DFT results

Crystal	System	Theory	Remark	Result
polar o-phase (Pca21) ZrO2 (101) film with 8 layers of metal ions and vacuum on both sides	polar axis ∥ c, H2O adsorbed on both sides (1 per side per 37 Å² cell), the positive side losing 1 H⁺ per cell to the negative side	r²SCAN+rVV10	not checked against measurements	effective coordination number (ECN) in cation layer 1, counting from the positively polarised face 5.2; effective coordination number (ECN) in cation layer 2, counting from the positively polarised face 6.7; effective coordination number (ECN) in cation layer 3, counting from the positively polarised face 6.8; effective coordination number (ECN) in cation layer 4, counting from the positively polarised face 6.7; effective coordination number (ECN) in cation layer 5, counting from the positively polarised face 6.8; effective coordination number (ECN) in cation layer 6, counting from the positively polarised face 6.8
antipolar Pbca HfO2 (211) slab in vacuum (5 cation layers)	indices based on a 10.0 × 5.2 × 5.0 Å unit cell, -1.5% in-plane biaxial strain, no adsorbates	r²SCAN+rVV10	not checked against measurements	ECoN in cation layer 1 from the surface (mean of both sides) 5.8; ECoN in cation layer 2 from the surface (mean of both sides) 6.9; ECoN in cation layer 3 from the surface (mean of both sides) 6.8